Computed values

Calculations on MgSnP<sub>2</sub> (P-4m2, tetragonal) with r2SCAN yield a calculated E<sub>g</sub> of 0.98 eV. Calculations on CaAg<sub>6</sub>Mg<sub>2</sub>Ge<sub>4</sub>O<sub>12</sub> (C2/m, monoclinic) with r2SCAN yield a calculated E<sub>g</sub> of 0.00 eV. Calculations on MgZnSb<sub>4</sub> (P2<sub>1</sub>/c, monoclinic) with r2SCAN+rVV10 yield a calculated E<sub>g</sub> of 0.68 eV. Calculations on Mo<sub>4</sub>C<sub>15</sub>O<sub>3</sub>N<sub>4</sub>Cl<sub>8</sub> (Amm2, orthorhombic) with r2SCAN+rVV10 yield a calculated E<sub>g</sub> of 0.00 eV. Calculations on 3R β-In<sub>2</sub>Se<sub>3</sub> with HSE06 yield a calculated E<sub>g</sub> of 0.36 eV. When it is measured, the band gap is 1.31 eV (β). Calculations on wurtzite BeTe with HSE06 yield a calculated E<sub>g</sub> of 2.92 eV. Experimentally, BeTe (F-43m) has a band gap of 2.8 eV. With HSE06, we obtain for K<sub>2</sub>Ba<sub>7</sub>(O<sub>2</sub>)<sub>8</sub> (P-1, triclinic) a calculated E<sub>g</sub> of 3.71 eV. With r2SCAN, we obtain for MgZrN<sub>2</sub> (R-3m, rhombohedral) a calculated E<sub>g</sub> of 1.44 eV. Calculations on K<sub>2</sub>Na<sub>2</sub>LiIn<sub>5</sub>O<sub>10</sub> (R-3m, rhombohedral) with HSE06 yield a calculated E<sub>g</sub> of 3.71 eV. With HSE06, we obtain for Mg<sub>2</sub>GaSbN<sub>4</sub> (Pc, monoclinic) a calculated E<sub>g</sub> of 2.89 eV. Calculations on In<sub>2</sub>Ti<sub>9</sub>N<sub>8</sub> (P-3m1, trigonal) with PBEsol yield a calculated E<sub>g</sub> of 0.00 eV. Calculations on Cs<sub>2</sub>CdGeTe<sub>4</sub> (C2/c, monoclinic) with HSE06 yield a calculated E<sub>g</sub> of 1.31 eV. With HSE06, we obtain for PbGdFeTiO<sub>6</sub> (Pc, monoclinic) a calculated E<sub>g</sub> of 2.62 eV. With r2SCAN+rVV10, we obtain for TiSnSi<sub>2</sub>Se<sub>6</sub> (R3, rhombohedral) a calculated E<sub>g</sub> of 0.76 eV. Calculations on ScTiSbO<sub>6</sub> (P312, trigonal) with TASK yield a calculated E<sub>g</sub> of 3.60 eV. With r2SCAN, we obtain for ThCr2Si2-type RbCo<sub>2</sub>Se<sub>2</sub> (I4/mmm, tetragonal) a calculated E<sub>g</sub> of 0.29 eV.